## amorphous Ga-Zn-O with Ga:Zn = 5:1, O atom (bonded to 2 Ga and 1 Zn; 2.83 Å from the defect) at an O vacancy holding one H (charge +1; as H on metal; the missing O was bonded to 2 Ga and 1 Zn; nearest metals Ga at 1.9 Å, Ga at 2.0 Å, Ga at 3.2 Å, Ga at 3.3 Å and Zn at 3.5 Å)
r²SCAN results
remark: not checked against measurements; a learned potential made the glass; without the cell's charged background, about 0.2 eV higher per unit of positive charge; with the core hole its sign may differ
initial-state O 1s core-level binding energy shift relative to the O average in the defect-free film: -0.31 eV
initial-state O 1s core-level binding energy shift relative to the same atom in the defect-free structure: 0.14 eV

## amorphous In-Ga-Zn-O (In:Ga:Zn = 2:1:3), O atom (bonded to 1 Ga and 2 Zn; 2.69 Å from the defect) at an O vacancy holding one H (charge -1; as H on metal; the missing O was bonded to 1 In, 1 Ga and 2 Zn; nearest metals In at 1.9 Å, Ga at 1.9 Å, Zn at 2.4 Å, Zn at 2.4 Å and Zn at 3.4 Å)
r²SCAN results
remark: not checked against measurements; a learned potential made the glass; it may ionize in a larger cell; metals trap two of the electrons, and in HSE06 such forms are almost never as stable as charge +1; without the cell's charged background, about 0.2 eV higher per unit of positive charge; with the core hole its sign may differ
initial-state O 1s core-level binding energy shift relative to the O average in the defect-free film: 0.21 eV
initial-state O 1s core-level binding energy shift relative to the same atom in the defect-free structure: -0.15 eV

## low-density a-InGaZnO4 model with ρ = 5.53 g·cm⁻³, interstitial H (charge -1; with two electrons trapped on metals)
r²SCAN results
remark: not checked against measurements; a learned potential made the glass; without the cell's charged background, about 0.2 eV higher per unit of positive charge; with the core hole its sign may differ; some sites may ionize in a larger cell; some sites aren't minima in HSE06; most sites include a lasting rearrangement of the glass; most sites are probably less stable than at charge +1
initial-state O 1s ⟨EB(with defect) − EB(without defect)⟩ over the same non-OH O atoms within 4 Å of the defect (average of 32 sites): -0.09 eV
lowest of 32 per-site averages of the initial-state O 1s XPS binding energy shift for non-hydroxyl oxygen within 4 Å of the defect, with respect to the same atoms in its absence: -0.35 eV
initial-state O 1s BE shift (avg. over non-OH O within 4 Å of the defect vs. same atoms without it, max. of 32 sites): 0.19 eV

## amorphous In-Ga-Zn-O (In:Ga:Zn = 3:1:1), O atom (bonded to 3 In; 3.45 Å from the defect) at an O vacancy (charge +2; the missing O was bonded to 4 In; nearest metals In at 2.3 Å, In at 2.4 Å, In at 2.5 Å, In at 2.6 Å and In at 3.6 Å)
r²SCAN results
remark: not checked against measurements; a learned potential made the glass; without the cell's charged background, about 0.2 eV higher per unit of positive charge; with the core hole its sign may differ
initial-state O 1s core-level binding energy shift relative to the O average in the defect-free film: -0.17 eV
initial-state O 1s core-level binding energy shift relative to the same atom in the defect-free structure: 0.06 eV

## amorphous Ga2O3, O atom (bonded to 3 Ga; 2.61 Å from the defect) at interstitial H (charge +1; as a hydroxyl; nearest metals Ga at 2.3 Å, Ga at 2.6 Å, Ga at 2.7 Å, Ga at 2.8 Å and Ga at 2.9 Å)
r²SCAN results
remark: not checked against measurements; a learned potential made the glass; includes a lasting rearrangement of the glass; without the cell's charged background, about 0.2 eV higher per unit of positive charge; with the core hole its sign may differ
initial-state O 1s core-level binding energy shift relative to the O average in the defect-free film: -0.08 eV
initial-state O 1s core-level binding energy shift relative to the same atom in the defect-free structure: -0.06 eV

## amorphous In-Zn-O with In:Zn = 1:3, O atom (bonded to 4 Zn; 2.84 Å from the defect) at an O vacancy holding two H (charge 0; as two H on metals; the missing O was bonded to 1 In and 3 Zn; nearest metals Zn at 1.9 Å, Zn at 2.1 Å, Zn at 2.2 Å, In at 2.3 Å and Zn at 3.0 Å)
r²SCAN results
remark: not checked against measurements; a learned potential made the glass; with the core hole its sign may differ
initial-state O 1s core-level binding energy shift relative to the O average in the defect-free film: -0.07 eV
initial-state O 1s core-level binding energy shift relative to the same atom in the defect-free structure: -0.17 eV

## amorphous In-Zn-O with In:Zn = 1:2, O atom (bonded to 2 In and 3 Zn; 3.88 Å from the defect) at interstitial H (charge -1; as a hydroxyl; nearest metals In at 2.6 Å, Zn at 2.7 Å, In at 2.8 Å, Zn at 2.8 Å and Zn at 2.9 Å)
r²SCAN results
remark: not checked against measurements; a learned potential made the glass; metals trap two of the electrons, and in HSE06 such forms are almost never as stable as charge +1; includes a lasting rearrangement of the glass; without the cell's charged background, about 0.2 eV higher per unit of positive charge; with the core hole its sign may differ
initial-state O 1s core-level binding energy shift relative to the O average in the defect-free film: 0.58 eV
initial-state O 1s core-level binding energy shift relative to the same atom in the defect-free structure: -0.06 eV

## amorphous In-Ga-Zn-O (In:Ga:Zn = 3:1:2), O atom (bonded to 4 In; 2.82 Å from the defect) at interstitial H (charge +1; as a hydroxyl; nearest metals Ga at 2.4 Å, In at 2.6 Å, In at 2.6 Å, Zn at 2.7 Å and In at 2.8 Å)
r²SCAN results
remark: not checked against measurements; a learned potential made the glass; without the cell's charged background, about 0.2 eV higher per unit of positive charge; with the core hole its sign may differ
initial-state O 1s core-level binding energy shift relative to the O average in the defect-free film: 0.55 eV
initial-state O 1s core-level binding energy shift relative to the same atom in the defect-free structure: 0.07 eV

## amorphous In-Ga-Zn-O (In:Ga:Zn = 10:1:1), O atom (bonded to 2 In and 1 Ga; 3.00 Å from the defect) at an O vacancy (charge +2; the missing O was bonded to 3 In; nearest metals In at 1.9 Å, In at 2.2 Å, In at 2.6 Å, In at 3.5 Å and In at 3.7 Å)
r²SCAN results
remark: not checked against measurements; a learned potential made the glass; the structure isn't a minimum in HSE06; includes a lasting rearrangement of the glass; without the cell's charged background, about 0.2 eV higher per unit of positive charge; with the core hole its sign may differ
initial-state O 1s core-level binding energy shift relative to the O average in the defect-free film: -0.23 eV
initial-state O 1s core-level binding energy shift relative to the same atom in the defect-free structure: 0.26 eV

## amorphous In-Ga-Zn-O (In:Ga:Zn = 4:2:3), O atom (bonded to 2 In and 2 Zn; 3.93 Å from the defect) at interstitial H (charge -1; as a hydroxyl; nearest metals Ga at 2.2 Å, Zn at 2.2 Å, Ga at 2.5 Å, Zn at 2.6 Å and In at 3.1 Å)
r²SCAN results
remark: not checked against measurements; a learned potential made the glass; metals trap two of the electrons, and in HSE06 such forms are almost never as stable as charge +1; includes a lasting rearrangement of the glass; without the cell's charged background, about 0.2 eV higher per unit of positive charge; with the core hole its sign may differ
initial-state O 1s core-level binding energy shift relative to the O average in the defect-free film: -0.21 eV
initial-state O 1s core-level binding energy shift relative to the same atom in the defect-free structure: -0.32 eV

## amorphous In-Ga-Zn-O (In:Ga:Zn = 1:3:6), O atom (bonded to 1 Ga and 3 Zn; to 2 Ga and 2 Zn without the defect; 3.35 Å from the defect) at interstitial H (charge +1; as a hydroxyl; nearest metals Zn at 2.4 Å, Ga at 2.4 Å, Ga at 2.5 Å, Ga at 2.5 Å and Zn at 2.6 Å)
r²SCAN results
remark: not checked against measurements; a learned potential made the glass; includes a lasting rearrangement of the glass; without the cell's charged background, about 0.2 eV higher per unit of positive charge; with the core hole its sign may differ
initial-state O 1s core-level binding energy shift relative to the O average in the defect-free film: 0.31 eV
initial-state O 1s core-level binding energy shift relative to the same atom in the defect-free structure: 0.82 eV

## amorphous In-Ga-Zn-O (In:Ga:Zn = 4:1:1), O atom (bonded to 1 In, 1 Ga and 1 Zn; 3.58 Å from the defect) at interstitial H (charge +1; as a hydroxyl; nearest metals In at 2.7 Å, In at 2.8 Å, In at 2.9 Å, In at 3.0 Å and In at 3.1 Å)
r²SCAN results
remark: not checked against measurements; a learned potential made the glass; includes a lasting rearrangement of the glass; without the cell's charged background, about 0.2 eV higher per unit of positive charge; with the core hole its sign may differ
initial-state O 1s core-level binding energy shift relative to the O average in the defect-free film: 0.06 eV
initial-state O 1s core-level binding energy shift relative to the same atom in the defect-free structure: -0.09 eV

## amorphous In-Ga-O with In:Ga = 1:2, O atom (bonded to 1 In and 2 Ga; 3.99 Å from the defect) at an O vacancy holding one H (charge -1; as H on metal; the missing O was bonded to 4 Ga; nearest metals Ga at 1.7 Å, Ga at 2.0 Å, Ga at 2.2 Å, Ga at 2.2 Å and Ga at 3.3 Å)
r²SCAN results
remark: not checked against measurements; a learned potential made the glass; it may ionize in a larger cell; metals trap two of the electrons, and in HSE06 such forms are almost never as stable as charge +1; without the cell's charged background, about 0.2 eV higher per unit of positive charge; with the core hole its sign may differ
initial-state O 1s core-level binding energy shift relative to the O average in the defect-free film: 0.39 eV
initial-state O 1s core-level binding energy shift relative to the same atom in the defect-free structure: 0.55 eV

## amorphous In-Ga-Zn-O (In:Ga:Zn = 2:1:1), O atom (bonded to 1 In, 1 Ga and 1 Zn; 2.28 Å from the defect) at interstitial H (charge -1; as a hydroxyl; nearest metals Ga at 2.5 Å, Ga at 2.6 Å, In at 2.8 Å, Ga at 3.1 Å and Ga at 3.1 Å)
r²SCAN results
remark: not checked against measurements; a learned potential made the glass; it may ionize in a larger cell; metals trap two of the electrons, and in HSE06 such forms are almost never as stable as charge +1; includes a lasting rearrangement of the glass; without the cell's charged background, about 0.2 eV higher per unit of positive charge; with the core hole its sign may differ
initial-state O 1s core-level binding energy shift relative to the O average in the defect-free film: 0.15 eV
initial-state O 1s core-level binding energy shift relative to the same atom in the defect-free structure: 0.03 eV

## amorphous In-Zn-O with In:Zn = 1:1, O atom (bonded to 4 In; 3.93 Å from the defect) at an O vacancy (charge +2; the missing O was bonded to 2 In and 2 Zn; nearest metals Zn at 2.3 Å, In at 2.5 Å, In at 2.7 Å, Zn at 3.1 Å and Zn at 3.2 Å)
r²SCAN results
remark: not checked against measurements; a learned potential made the glass; without the cell's charged background, about 0.2 eV higher per unit of positive charge; with the core hole its sign may differ
initial-state O 1s core-level binding energy shift relative to the O average in the defect-free film: 0.05 eV
initial-state O 1s core-level binding energy shift relative to the same atom in the defect-free structure: 0.00 eV

## amorphous In-Ga-Zn-O (In:Ga:Zn = 5:1:6), O atom (bonded to 3 In and 1 Zn; 3.50 Å from the defect) at interstitial H (charge +1; as a hydroxyl; nearest metals In at 2.5 Å, In at 2.7 Å, In at 2.7 Å, Zn at 2.8 Å and Zn at 3.0 Å)
r²SCAN results
remark: not checked against measurements; a learned potential made the glass; without the cell's charged background, about 0.2 eV higher per unit of positive charge; with the core hole its sign may differ
initial-state O 1s core-level binding energy shift relative to the O average in the defect-free film: -0.01 eV
initial-state O 1s core-level binding energy shift relative to the same atom in the defect-free structure: -0.03 eV